Relaxed structures from a DFT study of these cases:
- an O vacancy with 2 N in place of 2 O beside it near the interface of amorphous SiO2 on amorphous InGaZnO4
- an O vacancy near the interface of amorphous SiO2 on amorphous InGaZnO4

They can include metastable forms and reference structures, such as a clean host or a free molecule. Learned potentials proposed many of the starting structures, and made any amorphous part.

A periodic cell (Ga20In20N2O147Si35Zn20, charge -4), relaxed in r2SCAN:
244
Lattice="11 0 0 0 11 0 0 0 26.3236" pbc="T T T"
Si 9.222 10.068 0.122
O 7.54 9.96 0.215
O 9.692 0.54 0.426
O 6.68 1.835 0.378
O 4.628 10.143 0.386
O 1.54 7.45 0.508
Zn 0.44 5.792 0.588
Zn 8.765 2.135 0.722
Ga 6.213 0.134 0.835
O 4.566 3.571 0.754
O 1.847 10.26 0.755
In 5.311 5.755 0.947
O 6.735 7.325 1.119
O 9.546 5.969 1.17
O 9.932 9.019 1.153
In 1.544 1.174 1.747
Zn 2.808 3.658 1.855
Ga 0.841 8.881 1.86
In 8.661 7.554 2.118
O 1.036 4.775 2.206
O 9.148 3.052 2.356
Zn 4.412 9.628 2.511
O 6.062 10.977 2.625
O 4.278 5.578 2.693
O 2.477 8.659 2.859
Ga 10.676 3.756 3.031
O 3.351 0.224 3.08
O 0.584 10.557 3.097
O 6.092 3.034 3.2
O 10.801 7.664 3.169
O 3.373 3.061 3.605
Zn 3.493 7.149 3.567
Zn 7.869 2.611 3.736
Ga 5.446 4.637 3.81
In 4.882 1.456 3.865
O 0.624 2.405 3.892
Zn 0.673 6.096 3.933
O 8.063 8.659 3.854
O 7.015 5.738 4.013
O 4.976 8.389 3.954
Ga 2.164 10.169 4.097
Zn 7.204 10.411 4.161
O 8.492 0.869 4.446
O 10.209 4.794 4.564
Zn 6.568 7.516 4.649
In 10.623 0.715 4.715
Ga 2.288 2.456 4.943
O 2.346 6.295 4.892
In 9.881 8.367 4.973
O 5.659 0.002 5.349
O 1.935 0.684 5.397
O 4.846 4.906 5.538
O 2.669 9.155 5.612
O 7.321 3.21 5.706
In 8.195 5.192 5.692
Zn 4.754 9.235 5.81
O 10.869 9.941 5.837
O 4.375 2.253 5.859
Ga 3.124 5.099 6.167
O 0.194 7.121 6.188
O 1.872 3.707 6.305
Zn 10.843 3.82 6.258
O 8.591 7.247 6.335
O 10.207 1.97 6.394
Ga 1.924 7.675 6.454
In 8.065 1.362 6.578
O 6.057 7.917 6.637
Ga 5.582 3.557 6.72
O 8.259 10.279 6.94
Ga 4.704 0.83 7.032
In 2.047 10.605 7.263
O 9.511 4.865 7.399
O 3.141 6.527 7.356
Ga 7.589 8.635 7.542
O 6.678 4.945 7.627
O 4.264 10.107 7.572
Ga 10.082 6.758 7.667
Zn 10.081 9.955 7.662
O 6.192 1.656 7.753
Zn 5.276 6.609 7.912
O 4.106 4.067 7.965
O 3.052 1.294 8.088
O 1.652 8.674 8.169
Zn 10.516 1.795 8.399
Ga 2.593 3.018 8.431
O 0.401 0.09 8.502
O 8.598 2.216 8.528
Ga 7.991 4.003 8.636
O 9.34 8.294 8.566
O 0.754 3.266 8.841
O 0.425 6.178 8.867
O 6.888 9.128 9.238
In 2.337 6.993 9.383
O 4.433 7.581 9.461
Ga 6.698 1.377 9.588
In 4.817 9.59 9.602
Ga 10.842 4.644 9.678
O 6.67 3.26 9.94
Zn 4.937 4.203 9.856
O 8.989 4.81 10.01
Zn 1.008 9.642 9.954
O 5.151 0.539 10.175
O 3.278 3.005 10.273
In 8.524 9.235 10.534
O 3.447 5.59 10.61
O 6.272 5.94 10.575
O 2.851 10.067 10.725
O 10.354 10.231 10.791
O 7.837 0.717 10.939
In 3.258 1.071 10.978
O 1.412 7.97 11.109
Ga 7.951 5.785 11.255
Ga 4.788 6.71 11.298
O 9.906 2.505 11.383
O 0.595 4.929 11.355
Zn 2.422 4.203 11.505
O 9.055 7.219 11.587
Ga 10.621 0.823 11.7
In 7.866 2.751 11.756
O 1.342 1.488 11.954
O 4.733 8.417 12.066
O 5.819 2.499 12.397
In 0.2 6.834 12.35
O 7.497 9.315 12.436
Zn 10.703 3.764 12.638
O 7.702 4.644 12.685
In 2.699 8.91 12.674
Zn 7.928 0.18 12.961
O 3.695 1.079 13.103
O 4.564 5.647 13.116
O 9.948 10.998 13.298
O 2.187 6.819 13.433
Zn 8.521 7.96 13.405
Ga 5.799 9.178 13.431
O 2.445 4.104 13.466
O 6.042 0.071 13.619
Si 5.218 1.488 13.554
O 10.271 5.437 13.656
O 10.399 8.342 13.656
O 1.38 10.104 13.8
O 8.265 1.993 13.868
In 5.989 4.181 13.89
Si 3.108 5.56 13.9
In 1.935 1.927 13.959
Si 10.817 9.85 14.081
O 10.897 2.601 14.171
O 6.803 7.859 14.431
O 4.131 9.21 14.493
O 5.219 2.459 14.829
Si 9.443 2.435 14.888
Si 9.745 5.344 15.174
O 9.041 3.917 15.46
O 6.307 5.372 15.489
O 3.37 5.59 15.509
O 8.694 6.552 15.491
Si 7.06 6.748 15.613
O 10.298 9.969 15.634
O 2.157 1.991 15.954
Si 4.085 9.68 16.046
O 0.031 5.501 16.141
O 9.65 1.473 16.178
O 5.372 10.62 16.302
O 2.762 10.485 16.504
O 7.88 10.658 16.645
Si 9.471 10.934 16.62
Si 3.584 5.09 17.026
Si 2.509 0.978 17.119
O 4.411 3.724 17.087
O 6.678 7.393 17.055
O 4.241 8.442 17.07
Si 6.494 0.167 17.3
O 6.346 1.776 17.452
Si 0.555 5.409 17.643
O 2.098 4.922 17.686
Si 5.272 7.482 17.853
O 3.815 1.392 18.01
Si 4.981 2.511 17.958
O 4.454 6.099 17.962
O 10.023 10.668 18.117
O 1.319 0.926 18.218
O 0.458 6.914 18.263
O 10.593 4.439 18.524
O 6.353 10.554 18.801
Si 10.964 0.631 19.004
O 10.088 1.964 19.272
O 5.703 8.06 19.317
O 5.336 3.076 19.444
O 2.481 8.034 19.582
Si 1.035 7.308 19.707
Si 10.34 3.461 19.788
Si 5.756 9.576 19.926
O 4.204 9.899 20.292
O 3.094 4.038 20.399
O 0.304 10.95 20.42
O 0.052 8.33 20.489
O 1.211 5.953 20.55
O 0.649 3.421 20.726
Si 4.665 3.837 20.688
O 9.079 3.938 20.696
Si 3.231 8.739 20.845
O 5.277 5.324 20.904
Si 1.739 4.536 21.109
Si 0.528 9.647 21.328
O 6.561 9.723 21.308
O 3.994 7.594 21.688
O 2.085 9.453 21.73
O 4.864 2.97 22.033
Si 4.973 6.373 22.108
Si 8.743 3.908 22.287
O 6.408 6.996 22.463
O 7.433 3.012 22.566
O 1.912 4.705 22.676
O 10.723 9.812 22.691
O 8.477 5.416 22.819
O 8.825 8.031 22.835
Si 6.645 10.339 22.829
O 5.974 0.808 22.871
Si 5.996 2.405 23.04
O 10.043 3.383 23.086
O 8.242 10.596 23.054
Si 7.813 6.835 23.212
O 4.322 5.56 23.343
Si 9.335 9.468 23.408
O 6.035 9.377 23.943
Si 2.838 5.109 23.961
O 5.655 2.843 24.548
O 2.262 6.54 24.513
Si 10.465 3.468 24.667
O 7.575 6.837 24.816
O 0.614 2.35 24.925
N 2.827 3.884 25.046
O 9.583 9.435 24.986
O 2.874 9.08 25.072
Si 2.245 2.374 25.185
O 10.763 4.991 25.179
N 3.036 0.957 25.302
O 9.054 3.19 25.456
Si 2.705 7.573 25.669
In 6.152 8.38 25.721
In 8.593 5.273 25.859
Si 3.052 10.446 25.97
Si 5.804 3.123 26.143
O 4.258 7.193 26.134
O 6.714 4.492 26.301

A periodic cell (Ga20In20N2O147Si35Zn20, charge -4), relaxed in r2SCAN:
244
Lattice="11 0 0 0 11 0 0 0 26.3236" pbc="T T T"
O 6.776 4.473 0.003
Si 9.224 10.025 0.124
O 7.533 9.93 0.195
O 4.649 10.075 0.33
O 9.675 0.503 0.409
O 6.667 1.819 0.381
Zn 0.441 5.717 0.598
O 1.56 7.369 0.556
Zn 8.8 2.115 0.657
O 4.588 3.629 0.716
Ga 6.188 0.107 0.792
O 1.918 10.219 0.905
In 5.357 5.742 0.983
O 9.537 5.933 1.044
O 6.692 7.346 1.117
O 9.94 8.987 1.155
In 1.923 1.28 1.792
Ga 0.931 8.75 1.917
In 8.655 7.488 1.99
Zn 3.012 3.824 2.069
O 9.23 3.121 2.235
O 1.132 4.69 2.184
Zn 4.493 9.527 2.65
O 6.017 10.888 2.575
O 4.29 5.478 2.735
O 2.669 8.537 2.889
Ga 10.823 3.582 2.984
O 10.908 7.433 3.037
O 6.079 2.922 3.188
O 3.384 0.136 3.275
O 0.5 10.053 3.411
Zn 7.907 2.599 3.533
O 0.743 2.17 3.746
O 3.418 2.904 3.719
O 8.158 8.602 3.669
Ga 5.527 4.55 3.832
Zn 3.687 7.095 3.766
O 7.01 5.703 3.934
Zn 0.832 5.969 3.893
Zn 7.417 10.358 3.868
In 4.999 1.331 4.072
O 8.568 0.913 4.202
O 5.146 8.348 4.191
Ga 2.204 10.001 4.168
O 10.408 4.624 4.52
In 10.621 0.643 4.7
In 10.035 8.366 4.735
Zn 6.852 7.502 4.846
O 2.435 6.177 4.958
Ga 2.397 2.22 5.096
O 6.222 10.987 5.323
In 8.429 5.035 5.391
O 1.685 0.505 5.497
O 4.854 4.675 5.545
O 7.364 3.226 5.619
O 2.738 9.089 5.691
O 8.697 7.043 5.865
Zn 5.028 9.419 5.911
O 9.899 10.051 5.872
O 4.096 1.787 5.985
O 0.259 7.259 6.119
In 7.946 1.228 6.347
O 10.116 1.942 6.331
Zn 10.883 3.732 6.324
Ga 3.176 4.967 6.268
O 1.88 3.579 6.368
Ga 2.017 7.59 6.491
Ga 5.733 3.594 6.801
O 6.22 8.022 6.86
O 9.501 4.851 7.327
In 2.114 10.546 7.331
O 3.183 6.441 7.416
Ga 9.994 6.766 7.44
O 6.181 1.913 7.58
O 4.306 10.178 7.604
Ga 4.574 1.017 7.693
O 6.629 4.992 7.735
Zn 9.925 9.988 7.785
O 7.895 10.729 7.945
O 4.074 3.96 7.957
Ga 7.442 8.872 7.952
Zn 5.366 6.623 8.052
O 1.687 8.663 8.202
Zn 10.479 1.758 8.318
O 9.179 8.235 8.334
O 2.832 1.288 8.433
O 0.364 0.043 8.46
O 8.6 2.244 8.487
Ga 2.478 3.099 8.495
Ga 7.999 4.029 8.618
O 0.643 3.308 8.845
O 0.349 6.259 8.754
Ga 7.067 1.243 9.316
In 2.276 6.993 9.405
O 4.389 7.594 9.494
Ga 10.769 4.761 9.615
O 5.207 0.666 9.682
O 6.81 8.876 9.698
In 4.794 9.591 9.741
O 6.728 3.163 9.899
Zn 5.005 4.11 9.892
O 8.935 4.918 9.969
Zn 0.99 9.665 9.958
O 3.27 3.12 10.322
O 6.139 5.808 10.616
O 3.295 5.685 10.698
In 8.438 9.419 10.846
O 2.895 10.12 10.751
O 10.34 10.263 10.803
In 3.207 1.147 10.881
O 7.777 0.597 10.987
O 1.365 8.043 11.129
O 0.49 4.987 11.324
Ga 7.868 5.794 11.255
Ga 4.713 6.717 11.317
O 9.77 2.508 11.4
Zn 2.321 4.263 11.544
Ga 10.566 0.87 11.706
In 7.726 2.68 11.731
O 8.928 7.25 11.677
O 1.279 1.561 11.89
O 4.729 8.45 12.086
In 0.143 6.885 12.349
O 5.711 2.503 12.367
Zn 10.539 3.821 12.587
O 7.659 4.605 12.668
In 2.67 8.94 12.706
O 7.534 9.378 12.768
O 3.594 1.1 13.03
Zn 7.88 0.237 13.244
O 4.515 5.673 13.152
O 9.928 0.049 13.323
Si 5.095 1.51 13.531
O 2.374 4.148 13.499
O 2.137 6.859 13.454
Ga 5.749 9.174 13.515
O 5.916 0.102 13.623
Zn 8.487 7.868 13.565
O 10.218 5.478 13.656
O 10.377 8.381 13.676
O 1.351 10.163 13.803
In 1.857 1.966 13.919
In 5.932 4.19 13.876
Si 3.054 5.596 13.925
O 8.18 2.04 13.957
O 10.825 2.657 14.136
Si 10.794 9.889 14.095
O 6.636 7.764 14.479
O 4.065 9.213 14.525
O 5.087 2.489 14.797
Si 9.41 2.484 14.918
Si 9.714 5.383 15.177
O 9.029 3.962 15.508
O 6.305 5.269 15.547
O 3.331 5.636 15.534
O 8.629 6.585 15.452
Si 6.976 6.687 15.65
O 10.281 10.005 15.653
O 2.093 1.958 15.92
O 10.995 5.587 16.136
Si 4.037 9.673 16.079
O 9.651 1.512 16.196
O 5.335 10.606 16.308
O 2.715 10.468 16.55
O 7.852 10.702 16.602
Si 9.448 10.972 16.628
Si 3.532 5.104 17.041
Si 2.453 0.981 17.111
O 4.351 3.735 17.087
O 6.641 7.323 17.105
O 4.221 8.432 17.09
Si 6.463 0.179 17.284
O 6.294 1.785 17.419
Si 0.515 5.459 17.637
O 2.04 4.923 17.684
Si 4.933 2.518 17.942
Si 5.232 7.467 17.89
O 3.764 1.403 17.994
O 4.39 6.099 18.005
O 9.96 10.704 18.138
O 1.264 0.953 18.215
O 0.457 6.968 18.25
O 10.53 4.498 18.503
O 6.355 10.56 18.786
Si 10.915 0.669 19.015
O 10.043 2.008 19.272
O 5.677 8.073 19.337
O 5.318 3.069 19.426
O 2.487 8.089 19.573
Si 1.048 7.35 19.691
Si 10.303 3.513 19.766
Si 5.758 9.596 19.925
O 4.214 9.941 20.305
O 3.083 4.009 20.392
O 0.263 10.985 20.43
O 1.243 5.982 20.504
O 0.059 8.357 20.484
O 0.628 3.464 20.677
Si 4.658 3.836 20.673
O 9.061 4.008 20.692
Si 3.232 8.781 20.846
O 5.241 5.337 20.862
Si 1.733 4.556 21.074
Si 0.518 9.677 21.327
O 6.581 9.74 21.294
O 3.991 7.626 21.682
O 2.08 9.501 21.721
O 4.891 2.982 22.022
Si 4.959 6.384 22.075
Si 8.756 3.905 22.285
O 6.417 6.969 22.413
O 7.458 2.988 22.538
O 1.886 4.743 22.639
O 10.712 9.81 22.692
O 8.823 8.011 22.826
Si 6.641 10.333 22.826
O 5.975 0.805 22.874
O 8.477 5.386 22.907
Si 6.017 2.405 23.029
O 10.08 3.361 23.03
O 8.234 10.576 23.08
Si 7.794 6.832 23.212
O 4.311 5.569 23.308
Si 9.331 9.445 23.415
Si 2.845 5.057 23.924
O 6.01 9.347 23.907
O 5.706 2.858 24.538
Si 10.492 3.4 24.618
O 2.258 6.444 24.57
O 7.533 6.842 24.811
O 0.623 2.271 24.893
N 2.886 3.755 24.905
O 9.588 9.385 24.988
Si 2.26 2.284 25.12
O 2.81 9.008 25.124
O 10.807 4.906 25.161
N 3.014 0.858 25.315
O 9.053 3.127 25.357
In 8.618 5.221 25.726
Si 2.707 7.492 25.705
In 6.104 8.384 25.71
Si 3.043 10.366 26.018
Si 5.835 3.131 26.137
O 4.267 7.135 26.14

A periodic cell (Ga20In20N2O147Si35Zn20, charge -3, net moment 1 μB), relaxed in r2SCAN:
244
Lattice="11 0 0 0 11 0 0 0 26.3236" pbc="T T T"
Si 9.23 10.074 0.127
O 7.547 9.958 0.228
O 6.674 1.837 0.391
O 4.631 10.135 0.404
O 9.699 0.541 0.463
O 1.544 7.443 0.525
Zn 0.434 5.787 0.587
Zn 8.76 2.136 0.724
Ga 6.216 0.133 0.837
O 4.566 3.584 0.761
O 1.847 10.252 0.769
In 5.313 5.751 0.944
O 6.728 7.335 1.133
O 9.532 5.972 1.159
O 9.939 9.018 1.155
In 1.518 1.156 1.744
Zn 2.795 3.6 1.837
Ga 0.848 8.868 1.861
In 8.659 7.563 2.097
O 1.029 4.77 2.21
O 9.145 3.045 2.366
Zn 4.42 9.63 2.521
O 6.069 10.98 2.63
O 4.322 5.603 2.711
O 2.48 8.655 2.872
Ga 10.672 3.751 3.035
O 3.357 0.22 3.094
O 0.583 10.548 3.107
O 6.097 3.033 3.212
O 10.796 7.65 3.167
O 3.375 3.064 3.606
Zn 3.508 7.154 3.576
Zn 7.871 2.598 3.742
Ga 5.462 4.638 3.819
O 8.072 8.651 3.844
In 4.885 1.456 3.871
O 0.62 2.404 3.898
Zn 0.687 6.085 3.917
O 7.033 5.737 4.034
O 4.99 8.398 3.974
Ga 2.168 10.166 4.103
Zn 7.207 10.406 4.156
O 8.495 0.859 4.456
O 10.21 4.793 4.568
In 10.627 0.711 4.721
Zn 6.577 7.513 4.661
Ga 2.285 2.452 4.938
O 2.351 6.295 4.888
In 9.888 8.355 4.964
O 5.676 0.002 5.356
O 1.933 0.683 5.404
O 4.854 4.91 5.544
O 2.674 9.156 5.62
O 7.329 3.207 5.71
In 8.207 5.183 5.701
Zn 4.764 9.239 5.822
O 10.858 9.932 5.831
O 4.39 2.253 5.863
Ga 3.128 5.099 6.159
O 0.199 7.122 6.184
O 1.881 3.707 6.301
Zn 10.853 3.817 6.258
O 8.596 7.243 6.316
O 10.212 1.969 6.392
Ga 1.928 7.673 6.455
In 8.07 1.358 6.584
O 6.067 7.914 6.65
Ga 5.589 3.559 6.723
Ga 4.714 0.831 7.04
O 8.264 10.277 6.952
In 2.062 10.603 7.27
O 9.522 4.868 7.391
O 3.142 6.523 7.353
O 6.69 4.945 7.623
Ga 7.596 8.635 7.552
O 4.273 10.108 7.579
Ga 10.09 6.755 7.66
Zn 10.09 9.948 7.664
O 6.204 1.651 7.76
Zn 5.271 6.605 7.916
O 4.119 4.068 7.969
O 3.059 1.298 8.084
O 1.652 8.673 8.168
Zn 10.527 1.796 8.397
Ga 2.602 3.021 8.431
O 0.408 0.089 8.491
O 8.613 2.223 8.522
Ga 7.992 3.997 8.64
O 9.338 8.284 8.554
O 0.76 3.273 8.831
O 0.431 6.176 8.857
O 6.892 9.121 9.248
In 2.336 6.995 9.385
O 4.431 7.579 9.455
Ga 6.689 1.374 9.599
In 4.819 9.582 9.62
Ga 10.844 4.646 9.676
O 6.675 3.258 9.936
Zn 4.941 4.2 9.869
O 8.991 4.826 9.994
Zn 1.007 9.643 9.96
O 5.142 0.535 10.17
O 3.279 3.005 10.27
In 8.519 9.234 10.55
O 3.442 5.589 10.602
O 6.263 5.934 10.566
O 2.848 10.066 10.72
O 10.343 10.24 10.767
O 7.833 0.711 10.934
In 3.251 1.071 10.978
O 1.408 7.971 11.104
Ga 7.946 5.786 11.248
O 0.594 4.932 11.348
Ga 4.783 6.7 11.311
O 9.902 2.512 11.367
Zn 2.421 4.203 11.504
O 9.044 7.223 11.58
Ga 10.613 0.827 11.694
In 7.864 2.744 11.762
O 1.334 1.489 11.941
O 4.731 8.42 12.051
O 5.813 2.499 12.383
In 0.201 6.835 12.352
O 7.498 9.314 12.441
Zn 10.701 3.767 12.633
O 7.698 4.644 12.673
In 2.699 8.91 12.682
Zn 7.923 0.177 12.975
O 3.687 1.083 13.092
O 4.562 5.647 13.104
O 9.941 10.996 13.28
O 2.19 6.822 13.422
Zn 8.517 7.952 13.417
Ga 5.791 9.179 13.431
Si 5.211 1.49 13.543
O 2.441 4.106 13.457
O 6.032 0.071 13.603
O 10.271 5.44 13.647
O 10.396 8.346 13.642
O 1.372 10.111 13.783
O 8.26 1.993 13.858
In 5.99 4.179 13.892
Si 3.107 5.559 13.897
In 1.927 1.924 13.956
Si 10.811 9.854 14.074
O 10.889 2.597 14.155
O 6.784 7.857 14.421
O 4.121 9.216 14.482
O 5.214 2.46 14.817
Si 9.438 2.438 14.882
Si 9.74 5.35 15.167
O 9.033 3.923 15.442
O 6.303 5.372 15.483
O 3.372 5.588 15.5
O 8.684 6.562 15.461
Si 7.049 6.751 15.608
O 10.289 9.976 15.622
O 2.153 1.996 15.946
Si 4.078 9.683 16.041
O 0.018 5.508 16.14
O 9.645 1.477 16.169
O 5.369 10.618 16.292
O 2.755 10.49 16.492
O 7.874 10.662 16.634
Si 9.465 10.938 16.616
Si 3.579 5.09 17.022
O 6.671 7.396 17.049
Si 2.502 0.983 17.115
O 4.408 3.725 17.081
O 4.234 8.441 17.057
Si 6.488 0.168 17.296
O 6.338 1.777 17.444
Si 0.548 5.413 17.643
O 2.09 4.921 17.674
Si 5.264 7.485 17.849
O 3.809 1.393 18.004
Si 4.975 2.512 17.956
O 4.448 6.101 17.956
O 10.017 10.676 18.111
O 1.309 0.935 18.208
O 0.457 6.918 18.26
O 10.588 4.444 18.525
O 6.35 10.555 18.797
Si 10.957 0.639 19.002
O 10.081 1.97 19.277
O 5.694 8.065 19.312
O 5.331 3.075 19.443
O 2.48 8.038 19.581
Si 1.034 7.313 19.704
Si 10.336 3.469 19.792
Si 5.75 9.581 19.923
O 4.199 9.907 20.289
O 3.093 4.039 20.403
O 0.303 10.954 20.414
O 1.211 5.958 20.547
O 0.049 8.333 20.488
O 0.646 3.426 20.729
Si 4.665 3.839 20.688
O 9.08 3.953 20.708
Si 3.228 8.745 20.843
O 5.276 5.327 20.902
Si 1.737 4.541 21.107
Si 0.526 9.651 21.323
O 6.551 9.723 21.311
O 3.998 7.603 21.687
O 2.082 9.456 21.731
O 4.869 2.977 22.037
Si 4.974 6.38 22.102
Si 8.746 3.906 22.297
O 6.413 6.995 22.462
O 7.44 3.004 22.575
O 1.909 4.715 22.677
O 10.718 9.819 22.687
Si 6.637 10.338 22.831
O 5.967 0.807 22.883
O 8.475 5.405 22.866
O 8.832 8.026 22.857
Si 5.999 2.405 23.041
O 10.049 3.378 23.093
O 8.232 10.59 23.061
Si 7.81 6.836 23.221
O 4.324 5.572 23.344
Si 9.336 9.472 23.41
Si 2.843 5.111 23.954
O 6.026 9.378 23.953
O 2.263 6.53 24.535
O 5.66 2.846 24.553
Si 10.47 3.459 24.67
O 7.562 6.843 24.829
O 0.621 2.344 24.935
N 2.841 3.876 25.033
O 9.593 9.455 24.99
O 2.877 9.075 25.088
Si 2.255 2.37 25.158
O 10.764 4.983 25.189
N 3.039 0.957 25.335
O 9.058 3.184 25.461
Si 2.708 7.567 25.681
In 6.156 8.381 25.721
In 8.595 5.269 25.836
Si 3.056 10.44 25.985
Si 5.803 3.125 26.145
O 4.265 7.195 26.148
O 6.72 4.49 26.315

A periodic cell (Ga20In20N2O147Si35Zn20, charge -3, net moment 1 μB), relaxed in r2SCAN:
244
Lattice="11 0 0 0 11 0 0 0 26.3236" pbc="T T T"
O 6.787 4.465 0.024
Si 9.229 10.025 0.132
O 7.536 9.921 0.211
O 9.673 0.5 0.445
O 6.662 1.815 0.392
O 4.647 10.062 0.364
Zn 0.435 5.712 0.601
O 1.563 7.361 0.572
Zn 8.802 2.119 0.657
O 4.589 3.636 0.718
Ga 6.191 0.102 0.802
O 1.911 10.211 0.93
In 5.359 5.736 0.978
O 9.526 5.932 1.035
O 6.683 7.347 1.13
O 9.947 8.982 1.16
In 1.928 1.274 1.788
Ga 0.929 8.733 1.922
In 8.652 7.489 1.976
Zn 3.018 3.819 2.076
O 9.238 3.116 2.245
O 1.135 4.685 2.193
Zn 4.495 9.523 2.648
O 6.02 10.888 2.588
O 4.304 5.477 2.74
O 2.673 8.529 2.901
Ga 10.831 3.572 2.991
O 10.903 7.415 3.033
O 6.081 2.914 3.202
O 3.386 0.128 3.289
Zn 7.908 2.59 3.524
O 0.488 10.016 3.451
O 3.423 2.902 3.727
O 8.163 8.598 3.66
O 0.748 2.168 3.773
Ga 5.529 4.543 3.839
Zn 3.695 7.089 3.77
O 7.014 5.694 3.944
Zn 0.836 5.962 3.893
Zn 7.423 10.354 3.872
In 5 1.321 4.079
O 8.569 0.914 4.21
O 5.155 8.342 4.202
Ga 2.207 9.989 4.177
O 10.41 4.617 4.527
In 10.622 0.637 4.712
In 10.046 8.377 4.72
Zn 6.864 7.5 4.844
O 2.438 6.17 4.961
Ga 2.396 2.21 5.098
O 6.231 10.981 5.332
In 8.434 5.03 5.393
O 1.683 0.494 5.509
O 7.368 3.227 5.63
O 4.858 4.672 5.551
O 2.751 9.082 5.7
O 8.706 7.04 5.848
Zn 5.033 9.413 5.918
O 9.865 10.051 5.872
O 4.094 1.774 5.989
O 0.263 7.276 6.112
In 7.95 1.226 6.348
O 10.117 1.936 6.338
Zn 10.888 3.725 6.326
Ga 3.181 4.962 6.272
O 1.886 3.573 6.379
Ga 2.022 7.584 6.49
Ga 5.738 3.595 6.807
O 6.233 8.021 6.873
O 9.507 4.854 7.321
In 2.125 10.539 7.338
O 3.18 6.436 7.42
Ga 9.999 6.769 7.425
O 6.182 1.912 7.58
O 4.312 10.173 7.611
Ga 4.578 1.012 7.698
O 6.633 4.996 7.737
Zn 9.934 9.984 7.782
O 7.898 10.733 7.948
O 4.08 3.955 7.959
Ga 7.45 8.878 7.96
Zn 5.388 6.623 8.076
O 1.684 8.664 8.204
Zn 10.479 1.757 8.324
O 9.184 8.234 8.319
O 2.831 1.284 8.436
O 0.367 0.042 8.457
O 8.602 2.248 8.482
Ga 2.478 3.096 8.485
Ga 7.999 4.029 8.623
O 0.356 6.26 8.737
O 0.644 3.311 8.841
Ga 7.069 1.244 9.312
In 2.279 6.999 9.402
O 4.392 7.598 9.491
Ga 10.769 4.769 9.605
O 5.205 0.664 9.68
O 6.82 8.88 9.705
In 4.8 9.591 9.755
O 6.73 3.163 9.896
Zn 5.004 4.098 9.902
O 8.937 4.931 9.958
Zn 0.982 9.665 9.962
O 3.263 3.12 10.316
O 6.137 5.813 10.6
O 3.295 5.685 10.683
O 2.892 10.121 10.745
O 10.329 10.27 10.793
In 3.19 1.148 10.876
In 8.426 9.439 10.875
O 7.772 0.595 10.971
O 1.364 8.045 11.123
Ga 7.865 5.795 11.249
O 0.486 4.994 11.313
Ga 4.71 6.71 11.323
O 9.762 2.51 11.387
Zn 2.316 4.268 11.537
Ga 10.556 0.874 11.709
In 7.719 2.664 11.736
O 8.913 7.259 11.673
O 1.269 1.56 11.88
O 4.728 8.454 12.073
In 0.144 6.889 12.349
O 5.702 2.506 12.354
Zn 10.527 3.828 12.575
O 7.654 4.601 12.652
In 2.67 8.942 12.709
O 7.537 9.386 12.793
O 3.583 1.104 13.014
O 4.514 5.673 13.134
O 9.92 0.048 13.318
Zn 7.876 0.231 13.317
O 2.142 6.862 13.44
Si 5.083 1.514 13.517
O 2.371 4.152 13.485
Ga 5.74 9.173 13.518
O 5.902 0.104 13.609
O 10.216 5.484 13.645
Zn 8.484 7.858 13.574
O 10.374 8.384 13.664
O 1.345 10.166 13.784
In 1.851 1.973 13.915
In 5.933 4.188 13.874
Si 3.055 5.597 13.918
O 8.176 2.048 13.954
O 10.819 2.66 14.116
Si 10.791 9.89 14.092
O 6.612 7.749 14.459
O 4.055 9.218 14.513
O 5.074 2.492 14.782
Si 9.411 2.493 14.915
Si 9.711 5.393 15.17
O 8.618 6.595 15.425
O 9.028 3.97 15.496
O 6.306 5.262 15.542
O 3.336 5.635 15.521
Si 6.963 6.686 15.641
O 10.278 10.009 15.646
O 2.082 1.96 15.912
O 10.986 5.602 16.131
Si 4.03 9.675 16.074
O 9.655 1.517 16.184
O 5.336 10.599 16.298
O 2.709 10.473 16.535
O 7.848 10.713 16.578
Si 9.446 10.978 16.624
Si 3.528 5.105 17.034
Si 2.444 0.984 17.106
O 4.345 3.735 17.078
O 6.631 7.328 17.091
O 4.211 8.429 17.076
Si 6.461 0.18 17.276
O 6.284 1.786 17.407
Si 0.51 5.469 17.634
O 2.033 4.928 17.669
Si 4.926 2.52 17.937
Si 5.224 7.471 17.883
O 3.757 1.405 17.985
O 4.388 6.1 17.996
O 9.949 10.714 18.135
O 1.255 0.952 18.207
O 0.457 6.979 18.243
O 10.525 4.509 18.499
O 6.364 10.56 18.777
Si 10.906 0.676 19.015
O 10.04 2.019 19.269
O 5.674 8.079 19.326
O 5.314 3.07 19.42
O 2.488 8.1 19.566
Si 1.051 7.359 19.684
Si 10.302 3.524 19.765
Si 5.758 9.602 19.919
O 4.214 9.953 20.293
O 3.085 4.004 20.4
O 0.25 10.99 20.429
O 1.253 5.985 20.487
O 0.061 8.359 20.485
O 0.627 3.472 20.674
Si 4.662 3.838 20.671
O 9.066 4.023 20.7
Si 3.232 8.795 20.838
O 5.24 5.343 20.855
Si 1.734 4.563 21.069
Si 0.516 9.682 21.324
O 6.572 9.742 21.296
O 3.999 7.641 21.674
O 2.081 9.514 21.715
O 4.907 2.989 22.022
Si 4.961 6.395 22.064
Si 8.764 3.903 22.291
O 6.424 6.97 22.408
O 7.474 2.974 22.543
O 1.879 4.764 22.636
O 10.713 9.81 22.694
O 8.831 8.002 22.846
Si 6.636 10.331 22.829
O 5.972 0.804 22.89
O 8.473 5.374 22.944
Si 6.028 2.404 23.029
O 10.092 3.363 23.035
O 8.229 10.568 23.084
Si 7.792 6.83 23.218
O 4.312 5.585 23.301
Si 9.334 9.445 23.418
Si 2.851 5.062 23.912
O 6.003 9.348 23.917
O 5.721 2.867 24.541
Si 10.501 3.394 24.62
O 2.261 6.434 24.59
O 7.519 6.841 24.819
O 0.634 2.265 24.898
N 2.907 3.746 24.879
O 9.594 9.399 24.994
Si 2.272 2.283 25.094
O 2.808 9.007 25.145
O 10.813 4.897 25.173
N 3.02 0.867 25.378
O 9.06 3.12 25.359
In 8.619 5.215 25.707
Si 2.709 7.487 25.717
In 6.109 8.379 25.71
Si 3.043 10.357 26.046
Si 5.839 3.129 26.139
O 4.272 7.137 26.152
